First-principles data

* PtGe2 (space group Pnnm), dilute Zn solute: r2SCAN heat of solution of zinc on the platinum sublattice 0.62 eV, solution energy of Zn on the Pt site at saturation 0.88 eV, volume change per Zn atom substituting for Pt 2.0 Å^3, Zn_Pt–vacancy binding energy 0.56 eV